Computed values

MnP-type nickel monosilicide (Pnma), r2SCAN structure, axes b < a < c | DFT-r2SCAN | mean Fermi velocity v_F 7.54 ×10⁵ m/s
amorphous indium gallium zinc oxide with an atomic ratio of In:Ga:Zn = 1:2:1, In atom (with a share of the trapped electrons; neighbours O at 2.14, 2.21, 2.33 and 2.42 Å; nearest metal Zn at 2.57 Å; 2.78 Å from the defect) at interstitial H (charge -1; as a hydroxyl; nearest metals Ga at 2.5 Å, Ga at 2.6 Å, Zn at 2.6 Å, In at 2.8 Å and Ga at 2.8 Å) | r²SCAN ΔSCF (remark: not checked against measurements; a learned potential made the glass; it may ionize in a larger cell; metals trap two of the electrons, and in HSE06 such forms are almost never as stable as charge +1; without the cell's charged background, about 0.2 eV higher per unit of positive charge) | In 3d core-level binding energy shift relative to the In average in the defect-free film -0.84 eV
rock salt Al0.67Sc0.33N with Be on 18.8% of the cation sites and compensating vacancies on 6.25% of the N sites, stress-free, one quasi-random Al23Sc16Be9N45 cell | r²SCAN+rVV10 | effective coordination number of nitrogen 4.5 | average bond length of N 1.982 Å
Ga DB (As_2O back-bonded) near Al2O3/GaAs(001) with Ga termination, 0.8 Å into the GaAs from interface 1, the upper cation-terminated (001) face of GaAs against Al2O3, total charge +1, reaction: Ga-H → bare Ga + H in a nearby bond | DFT-r2SCAN (remark: one path at one site in one model; the bonds that change differ from those named; the products have a lower arrangement; not checked against measurements) | energy of the final state relative to the neutral passivated site alone and a hole at the valence edge of GaAs 1.32 eV